Task: estimate the r2SCAN+D3(BJ)-ATM result for Br<sub>5</sub>SbSr<sub>4</sub> (C2/m, no. 12).
Answer: orientationally averaged effective hole mass (harmonic average) 0.618 m_e

Q: What does DFT-LDA give for Fe<sub>2</sub>TaZr (P4/mmm, no. 123) (remark: doubtful: it includes the strain energy of another functional's geometry)?
A: The formation energy is -0.2 eV per atom.